LaCu2PuO2Te2 (P4mm) by r2SCAN meta-GGA → electron mass (in the ab plane) 17 m_e
RbKZn2Sb2 (P-3m1) by r2SCAN+rVV10 → electron mass (in the ab plane) 0.073 m_e, electron mass (along c) 0.78 m_e
Cs2PbBe2Se4 (C2/m) by r2SCAN+rVV10 → electron mass (at 9° from a) 0.23 m_e, electron mass (at 9° from the normal to the ab plane) 1.1 m_e, electron mass (along b) 1.3 m_e
LiVTeO6 (P-31c) by r2SCAN meta-GGA → electron mass (in the ab plane) 0.77 m_e, electron mass (along c) 24 m_e
CoGeSe (P21) by r2SCAN meta-GGA → electron mass (at 7° from [10−1]) 1.0 m_e, electron mass (at 6° from [101]) 1.6 m_e, electron mass (along b) 4.8 m_e
Sm2Mo4O15 (P-1) by r2SCAN meta-GGA → electron mass (at 8° from c) 12 m_e, electron mass (at 17° from the normal to the bc plane) 23 m_e
CsAg2BiS3 (P21/c) by r2SCAN+rVV10 → electron mass (along b) 0.18 m_e, electron mass (along c) 0.20 m_e, electron mass (normal to the bc plane) 3.8 m_e
RbNaTe (P4/nmm) by r2SCAN+rVV10 → electron mass (in the ab plane) 0.26 m_e, electron mass (along c) 0.24 m_e
Sr2PO3N (Pnma) by r2SCAN meta-GGA → electron mass (along c) 0.49 m_e, electron mass (along b) 0.50 m_e, electron mass (along a) 0.54 m_e
Tl3LaNp2S6 (C2/m) by r2SCAN+rVV10 → electron mass (normal to the bc plane) 1.6 m_e, electron mass (along b) 1.8 m_e, electron mass (along c) 3.1 m_e
Ba2HCl3 (Ibam) by r2SCAN+rVV10 → electron mass (along a) 0.60 m_e, electron mass (along c) 1.0 m_e, electron mass (along b) 5.8 m_e
PbIn2NpBr8 (P2/m) by r2SCAN+rVV10 → electron mass (normal to the bc plane) 3.2 m_e
MnZr4(PO4)6 (R-3) by r2SCAN+U → electron mass (in the ab plane) 15 m_e, electron mass (along c) 5.6 m_e
manganese disulfate (C2/m) by r2SCAN+U+rVV10 → electron mass (at 31° from [101]) 9.5 m_e, electron mass (at 7° from [10−1]) 16 m_e, electron mass (along b) 40 m_e
Ag4NiF6 (P4/mnc) by r2SCAN+U → electron mass (in the ab plane) 0.48 m_e, electron mass (along c) 0.45 m_e
NaTi2I6 (C2) by r2SCAN+U+rVV10 → electron mass (at 16° from a) 2.6 m_e, electron mass (along b) 2.6 m_e, electron mass (at 16° from the normal to the ab plane) 8.9 m_e
Ag2CrO4 (I-42m) by r2SCAN meta-GGA → electron mass (in the ab plane) 1.2 m_e, electron mass (along c) 0.61 m_e
Tl3Sc2PuTe6 (C2/m) by r2SCAN+rVV10 → electron mass (along a) 7.1 m_e, electron mass (along b) 9.6 m_e, electron mass (normal to the ab plane) 36 m_e
C18H14N4O2 (P-1) by r2SCAN+rVV10 → electron mass (at 15° from [1−1−1]) 0.92 m_e, electron mass (at 22° from the normal to the bc plane) 3.2 m_e, electron mass (at 17° from [11−1]) 8.0 m_e
LiMoP2O7 (P21) by r2SCAN+U → electron mass (along b) 2.2 m_e, electron mass (at 9° from the normal to the ab plane) 2.4 m_e, electron mass (at 9° from a) 4.3 m_e
Cu2CrS4 (P-42m) by r2SCAN+rVV10 → electron mass (in the ab plane) 3.0 m_e, electron mass (along c) 2.0 m_e
Y6IrO12 (R-3) by r2SCAN meta-GGA → electron mass (in the ab plane) 26 m_e, electron mass (along c) 39 m_e
Cr2Te2Se (R-3m) by r2SCAN+rVV10 → electron mass (in the ab plane) 1.0 m_e, electron mass (along c) 1.3 m_e
RbPb2F5 (Immm) by r2SCAN meta-GGA → electron mass (along a) 0.67 m_e, electron mass (along b) 0.69 m_e, electron mass (along c) 0.71 m_e
C4H4O6Pb (P212121) by r2SCAN+rVV10 → electron mass (along a) 1.4 m_e, electron mass (along b) 1.7 m_e, electron mass (along c) 4.8 m_e
C8H9NS (P21/c) by r2SCAN+rVV10 → electron mass (at 2° from the normal to the bc plane) 4.2 m_e, electron mass (along b) 20 m_e, electron mass (at 2° from c) 23 m_e
lithium scandium bromide (C2) by r2SCAN+rVV10 → electron mass (at 6° from the normal to the bc plane) 3.4 m_e, electron mass (at 6° from c) 4.7 m_e, electron mass (along b) 4.7 m_e
Fr3CoBr5 (I4/mcm) by r2SCAN+U+rVV10 → electron mass (in the ab plane) 42 m_e, electron mass (along c) 9.1 m_e
Fr2SnAs2S6 (P-3m1) by r2SCAN+rVV10 → electron mass (in the ab plane) 0.17 m_e, electron mass (along c) 6.7 m_e
C12H12Cl3NO2 (P-1) by r2SCAN+rVV10 → electron mass (at 23° from [11−1]) 15 m_e, electron mass (at 20° from the normal to the bc plane) 19 m_e, electron mass (at 19° from c) 36 m_e
ordered LiI0.5Br0.5 (P3m1) by r2SCAN+rVV10 → electron mass (in the ab plane) 0.43 m_e, electron mass (along c) 0.37 m_e
ordered Ba2AsBr0.5Cl0.5 (P2/m) by r2SCAN+rVV10 → electron mass (at 2° from the normal to the ab plane) 0.45 m_e, electron mass (along b) 0.47 m_e, electron mass (at 2° from a) 0.48 m_e